Calculated properties

r2SCAN run on CsRbLa₂Th₂Ti₂O₁₂ (space group P1) finished: ECS flatness = 1.07, percentage of total facet area from the dominant form in the equilibrium morphology = 21 %, sphericity of the equilibrium crystal shape = 0.92
PBEsol run on InGaW₃O₁₂ (space group P2₁3) (remark: with most of the surface rearranged) finished: ECS flatness = 1, elongation of the Wulff shape = 1, sphericity of the equilibrium crystal shape = 0.92
r2SCAN run on NaNpO₃ (space group Pnma) finished: ECS flatness = 1.02, elongation of the Wulff shape = 1
r2SCAN+rVV10 run on NaLiLa7Co4Zn4B4 (space group I4mm) finished: ECS flatness = 2.48, percentage of total facet area from the dominant form in the equilibrium morphology = 55 %, weighted surface energy γ̄ (Wulff shape) = 0.85 J m⁻², energy of formation for a particle 5 nanometres in size = -0.151 eV/atom, sphericity of the equilibrium crystal shape = 0.78
r2SCAN+rVV10 run on In₁₇N₁₂ (space group R3m) finished: ECS flatness = 2.68, weighted surface energy γ̄ (Wulff shape) = 0.81 J m⁻²
r2SCAN run on VW₁₂Pb (space group I4/mmm) finished: ECS flatness = 15.13, percentage of total facet area from the dominant form in the equilibrium morphology = 89 %, weighted surface energy γ̄ (Wulff shape) = 0.51 J m⁻², sphericity of the equilibrium crystal shape = 0.35
r2SCAN+rVV10 run on RbKTi4W10Bi2 (space group P4/nmm) finished: ECS flatness = 13.30, weighted surface energy γ̄ (Wulff shape) = 0.39 J m⁻², sphericity of the equilibrium crystal shape = 0.38
r2SCAN run on NiRu3Os6Cu6Zn2H2 (space group P3m1) finished: ECS flatness = 3.63, percentage of total facet area from the dominant form in the equilibrium morphology = 66 %, weighted surface energy γ̄ (Wulff shape) = 1.15 J m⁻², energy of formation for a particle 5 nanometres in size = 0.175 eV/atom, sphericity of the equilibrium crystal shape = 0.68